Simulation summary

HSE predicts that W on Ga's site in β-Ga2O3 (C2/m) (charge +1, spin 1, on the Ga site with 6 O at a mean 2.00 Å, about C1 symmetry, nucleus: Ga with 6 O at 1.92 to 2.08 Å, 3.1 Å from the atom with the most spin) (remark: the isotropic part lacks core polarization) has a ⁶⁹Ga principal hyperfine coupling constant (smallest in magnitude) of 106 MHz, an intermediate-magnitude principal value of the ⁶⁹Ga hyperfine tensor of 107 MHz and a largest-magnitude principal value of the ⁶⁹Ga hyperfine tensor of 112 MHz.